Computed values

Q: What does r2SCAN+rVV10 give for NiAl(110) on rock salt-type KBr(110)?
A: The film–substrate separation is 3.05 Å.